First-principles data

Ta2CrC3 (Immm, #71)
functional: DFT-PBEsol
mean density of states in a window of roughly ±0.2 eV centred on EF: 0.379 states/eV per atom
spin polarization near the Fermi level: 19.01 %
highest spin magnetic moment among all atomic sites: 2.031 μB

Ag3Zn3Ga2 (Pmm2, #25)
functional: DFT-r2SCAN
mean density of states in a window of roughly ±0.2 eV centred on EF: 0.205 states/eV per atom